Simulation summary

Task: estimate the PBEsol result for monoclinic IrFe2Mn3Si6 (C2/m).
Answer: volume 10.9 Å³/atom